DFT results

[PET-MAD-S 1.6 (machine-learned potential)] orthorhombic B5N4P in Imm2, orthorhombic: arithmetic mean of the Voigt and Reuss shear moduli = 285.4 GPa, VRH-averaged elastic modulus E = 651.5 GPa, Poisson's ratio (Voigt–Reuss–Hill average) = 0.141, hardness (Vickers, empirical estimate) = 43.09 GPa, polycrystalline longitudinal sound velocity = 14.20 km s⁻¹, polycrystalline transverse sound velocity = 9.179 km s⁻¹